Task: estimate the DFT-LDA result for Y3AlO6 in Cmc2_1 (at 9 gigapascals) (remark: doubtful: it includes the strain energy of another functional's geometry).
Answer: enthalpy with the R3 phase taken as zero -91.29 meV/atom